Computed values

With OFR2, we obtain for Nb2TiSiC4 in P3m1 (+3% shear strain between [1-100] and [0001]) a density of states within about 0.2 eV of the Fermi level of 0.465 states/eV per atom, an energy relative to the unstrained cell of 1.978 meV/atom and a shear stress of 1.727 GPa. Calculations on TiNbAl₂ in Fm-3m, no. 225 (in the TiNbRu₂ lattice) with SCAN (remark: doubtful) yield a density of states within about 0.2 eV of the Fermi level of 0.723 states/eV per atom. Calculations on Hf₃Ru₂Ni in P4/mmm, no. 123 with DFT (PBEsol) yield a density of states within about 0.2 eV of the Fermi level of 0.680 states/eV per atom, a shear modulus (Hill average) of 78.08 GPa, a Young's modulus (Hill average) of 206.4 GPa, an elastic constant C11 of 327.0 GPa, an elastic constant C12 of 127.1 GPa and an elastic constant C13 of 140.3 GPa. Calculations on Ag2CuZn in C2/m with DFT (PBEsol) yield a density of states within about 0.2 eV of the Fermi level of 0.259 states/eV per atom, a mean Fermi velocity of 11.30 10⁵ m/s, a shear modulus (Hill average) of 37.70 GPa, a Young's modulus (Hill average) of 102.8 GPa, a Poisson's ratio (Hill average) of 0.363 and a longitudinal speed of sound in a polycrystal of 4.251 km/s. With r2SCAN+SOC, we obtain for Ta₂Mo₃C₂N₃ in P3m1, no. 156 a density of states within about 0.2 eV of the Fermi level of 0.201 states/eV per atom. With rVV10, we obtain for LiGaTe₂ in P3m1, no. 156 (remark: doubtful) a density of states within about 0.2 eV of the Fermi level of 0.323 states/eV per atom. Calculations on Pb2Ge3 in R-3m (on the lattice of Sn2Ge3) with DFT (r2SCAN) yield a density of states within about 0.2 eV of the Fermi level of 0.166 states/eV per atom. With DFT (r2SCAN), we obtain for IrCu₃Al₂ in Cmmm, no. 65 a density of states within about 0.2 eV of the Fermi level of 0.418 states/eV per atom. With vdW-DF-C09, we obtain for Au₂AgZn in C2/m, no. 12 a density of states within about 0.2 eV of the Fermi level of 0.278 states/eV per atom, a mean Fermi velocity of 10.95 10⁵ m/s, a Drude plasma energy (mean over directions) of 8.120 eV and a resistivity times mean free path, ρλ (mean over directions) of 9.326 10⁻¹⁶ Ω m². With DFT (r2SCAN), we obtain for VW₃ in Immm, no. 71 a density of states within about 0.2 eV of the Fermi level of 0.375 states/eV per atom, a mean Fermi velocity of 7.227 10⁵ m/s, a Drude plasma energy (mean over directions) of 6.543 eV and a resistivity times mean free path, ρλ (mean over directions) of 10.05 10⁻¹⁶ Ω m². Calculations on Co3Al2Ge2 in Immm (+0.5% biaxial strain in the (100) plane) with SOGGA yield a density of states within about 0.2 eV of the Fermi level of 0.471 states/eV per atom. Calculations on In₃Al₂N₄As in R3m, no. 160 with hybrid DFT (HSE06) (remark: doubtful) yield a density of states within about 0.2 eV of the Fermi level of 0.050 states/eV per atom. Calculations on Ti₂NiAg in Fm-3m, no. 225 with hybrid DFT (HSE06) yield a density of states within about 0.2 eV of the Fermi level of 1.143 states/eV per atom and a mean Fermi velocity of 3.005 10⁵ m/s. Calculations on La₅LuIn₂N₂ in I4/mmm, no. 139 with r2SCAN+SOC yield a density of states within about 0.2 eV of the Fermi level of 0.470 states/eV per atom. Calculations on SnTi₃C₂Ge₂ in Pmm2, no. 25 with DFT (PBEsol) yield a density of states within about 0.2 eV of the Fermi level of 0.746 states/eV per atom. Calculations on TiAlTa₂C₄ in P2/m, no. 10 with r2SCAN+D3(BJ)+SOC yield a density of states within about 0.2 eV of the Fermi level of 0.191 states/eV per atom.